## AgScS2 in I-42d
HSE12s results
photon energy at which the absorption coefficient reaches 10 μm⁻¹: 3.685 eV
optical reflectance for 589 nm light: 18.07 %
refractive index n (λ = 589 nm): 2.479
k at 589 nm: 0.000
refractive index n (λ = 193 nm): 1.782
k at 193 nm: 1.335

## Cu₂AlGaS₄ in I-4, superlattice, 1/1 stacking
r2SCAN meta-GGA results
photon energy at which the absorption coefficient reaches 10 μm⁻¹: 2.686 eV
optical reflectance for 589 nm light: 23.49 %
refractive index n (λ = 589 nm): 2.875
k at 589 nm: 0.125
refractive index n (λ = 193 nm): 2.585
k at 193 nm: 1.686

## MgSnO3 in Cmcm
SCAN results
photon energy at which the absorption coefficient reaches 10 μm⁻¹: 4.367 eV
optical reflectance for 589 nm light: 10.89 %
refractive index n (λ = 589 nm): 1.985
k at 589 nm: 0.000
refractive index n (λ = 193 nm): 2.124
k at 193 nm: 0.462

## K2TaNbO6 in R3m, 1 + 1 superlattice
WC results
photon energy at which the absorption coefficient reaches 10 μm⁻¹: 3.134 eV
optical reflectance for 589 nm light: 17.64 %
refractive index n (λ = 589 nm): 2.448
k at 589 nm: 0.000
refractive index n (λ = 193 nm): 1.119
k at 193 nm: 0.682
measured: KTa0.5Nb0.5O3 (alloy): refractive index 2.275 (film, at 488 nm)

## SrCaTi₂O₆ in P4/mmm, superlattice, 2/2 stacking
revTPSS results
photon energy at which the absorption coefficient reaches 10 μm⁻¹: 2.787 eV
optical reflectance for 589 nm light: 21.79 %
refractive index n (λ = 589 nm): 2.751
k at 589 nm: 0.000
refractive index n (λ = 193 nm): 2.048
k at 193 nm: 0.987

## cubic CaTiO₃
vdW-DF-cx results
photon energy at which the absorption coefficient reaches 10 μm⁻¹: 2.668 eV
optical reflectance for 589 nm light: 22.98 %
refractive index n (λ = 589 nm): 2.842
k at 589 nm: 0.001
refractive index n (λ = 193 nm): 2.150
k at 193 nm: 1.162
measured: CaTiO3 (perovskite, orthorhombic, Pnma): refractive index 2.3 (single crystal, at 589 nm, mean of the principal indices)

## PbSe₂ in Pnnm
r2SCAN meta-GGA results
photon energy at which the absorption coefficient reaches 10 μm⁻¹: 0.971 eV
optical reflectance for 589 nm light: 30.99 %
refractive index n (λ = 589 nm): 3.272
k at 589 nm: 0.844
refractive index n (λ = 193 nm): 1.375
k at 193 nm: 2.183

## CsLaCdS₃ in Cmcm
HSE12s results
photon energy at which the absorption coefficient reaches 10 μm⁻¹: 4.242 eV
optical reflectance for 589 nm light: 14.19 %
refractive index n (λ = 589 nm): 2.209
k at 589 nm: 0.000
refractive index n (λ = 193 nm): 2.071
k at 193 nm: 1.327

## Ge4SeSTe2 in Pm, 2 + 2 superlattice
rev-vdW-DF2 results
photon energy at which the absorption coefficient reaches 10 μm⁻¹: 0.892 eV
optical reflectance for 589 nm light: 50.95 %
refractive index n (λ = 589 nm): 4.842
k at 589 nm: 2.315
refractive index n (λ = 193 nm): 0.941
k at 193 nm: 1.971

## AlGaTe₃ in Imm2, superlattice, 1/1 stacking
DFT (PBEsol) results
photon energy at which the absorption coefficient reaches 10 μm⁻¹: 2.259 eV
optical reflectance for 589 nm light: 31.61 %
refractive index n (λ = 589 nm): 3.534
k at 589 nm: 0.333
refractive index n (λ = 193 nm): 1.339
k at 193 nm: 2.279

## ScGaInAlN₄ in Pm, superlattice, 1/1 stacking
GAM results
remark: doubtful: the cells may differ in a second way, such as a distortion that only some of them made, so their differences needn't come from the stated change
photon energy at which the absorption coefficient reaches 10 μm⁻¹: 3.223 eV

## Al₂SbAs in Cmmm, superlattice, 1/1 stacking
DFT-LDA results
photon energy at which the absorption coefficient reaches 10 μm⁻¹: 2.268 eV
optical reflectance for 589 nm light: 38.12 %
refractive index n (λ = 589 nm): 4.211
k at 589 nm: 0.256
refractive index n (λ = 193 nm): 0.893
k at 193 nm: 2.368

## LiSeAsS in Pm
DFT-LDA results
photon energy at which the absorption coefficient reaches 10 μm⁻¹: 0.602 eV
refractive index n (λ = 589 nm): 2.352
refractive index n (λ = 193 nm): 2.063
k at 193 nm: 1.868

## Ba₂CPNIBr in Pm, superlattice, 2/2 stacking
DFT (PBEsol) results
photon energy at which the absorption coefficient reaches 10 μm⁻¹: 2.798 eV
optical reflectance for 589 nm light: 17.52 %
refractive index n (λ = 589 nm): 2.440
k at 589 nm: 0.000
refractive index n (λ = 193 nm): 1.994
k at 193 nm: 1.230

## B₂AsP in P-4m2, superlattice, 3/3 stacking
HSE06 hybrid DFT results
photon energy at which the absorption coefficient reaches 10 μm⁻¹: 4.278 eV
optical reflectance for 589 nm light: 24.31 %
refractive index n (λ = 589 nm): 2.945
k at 589 nm: 0.001
refractive index n (λ = 193 nm): 4.812
k at 193 nm: 1.877

## SiGe in P2₁, superlattice, 2/2 stacking
DFT (PBEsol) results
photon energy at which the absorption coefficient reaches 10 μm⁻¹: 1.216 eV
optical reflectance for 589 nm light: 63.93 %
refractive index n (λ = 589 nm): 6.478
k at 589 nm: 3.990
refractive index n (λ = 193 nm): 0.685
k at 193 nm: 2.659

## SrCdBiH in P4/nmm
HSE06 hybrid DFT results
photon energy at which the absorption coefficient reaches 10 μm⁻¹: 2.047 eV
optical reflectance for 589 nm light: 40.97 %
k at 589 nm: 0.537
refractive index n (λ = 193 nm): 0.921
k at 193 nm: 1.904

## TiGeO₄ in P-42₁m, superlattice, 2/2 stacking
DFT (PBEsol) results
photon energy at which the absorption coefficient reaches 10 μm⁻¹: 2.963 eV
optical reflectance for 589 nm light: 21.06 %
k at 589 nm: 0.014
refractive index n (λ = 193 nm): 2.520

## Ga₂SSe₂ in I4₁md
RS-DDH results
photon energy at which the absorption coefficient reaches 10 μm⁻¹: 3.950 eV
optical reflectance for 589 nm light: 16.96 %
refractive index n (λ = 589 nm): 2.400
k at 589 nm: 0.000
refractive index n (λ = 193 nm): 2.682
k at 193 nm: 1.675

## SnGeSe₄ in I-4, superlattice, 1/1 stacking
r2SCAN meta-GGA results
photon energy at which the absorption coefficient reaches 10 μm⁻¹: 2.326 eV
optical reflectance for 589 nm light: 28.45 %
refractive index n (λ = 589 nm): 3.282
k at 589 nm: 0.115
refractive index n (λ = 193 nm): 1.855
k at 193 nm: 1.845

## wurtzite-derived Mg₂PN₃
r2SCAN meta-GGA results
photon energy at which the absorption coefficient reaches 10 μm⁻¹: 5.681 eV
optical reflectance for 589 nm light: 11.51 %
refractive index n (λ = 589 nm): 2.027
k at 589 nm: 0.000
refractive index n (λ = 193 nm): 2.694
k at 193 nm: 0.497

## Cd3S2Se in Cc
TASK results
photon energy at which the absorption coefficient reaches 10 μm⁻¹: 3.794 eV
optical reflectance for 589 nm light: 15.56 %
refractive index n (λ = 589 nm): 2.303
k at 589 nm: 0.001
refractive index n (λ = 193 nm): 2.419
k at 193 nm: 0.892

## Tl₂Ag₂SeS in P2₁/m, superlattice, 2/2 stacking
M06-2X results
photon energy at which the absorption coefficient reaches 10 μm⁻¹: 3.786 eV
optical reflectance for 589 nm light: 21.81 %
refractive index n (λ = 589 nm): 2.752
k at 589 nm: 0.000
refractive index n (λ = 193 nm): 2.648
k at 193 nm: 1.649

## MgZnC in P4/nmm, superlattice, 3/3 stacking
DFT (PBEsol) results
photon energy at which the absorption coefficient reaches 10 μm⁻¹: 2.040 eV
optical reflectance for 589 nm light: 34.97 %
refractive index n (λ = 589 nm): 3.816
k at 589 nm: 0.528
refractive index n (λ = 193 nm): 1.863
k at 193 nm: 2.528